First-principles data

DFT-PBEsol predicts that TaSiC2 (space group P3m1) has a volume of 12 A^3/atom.

DFT (LDA) predicts that S substituting for N (next to 1 Si) in ZnSiN2 (space group R3m) (1 in 14) has an energy of substitution of 2.5 eV.